Simulation summary

Task: estimate the PBEsol result for a freestanding sheet of Bi2Te2Se (remark: without LO-TO splitting).
Answer: highest optical phonon frequency at Γ 159 cm⁻¹

Task: estimate the PBE result for a sheet of BiSbS3 (+1.6% biaxial strain in its plane).
Answer: strain energy per atom 3.929 meV per atom and mean normal membrane stress (tension positive) 1.444 N/m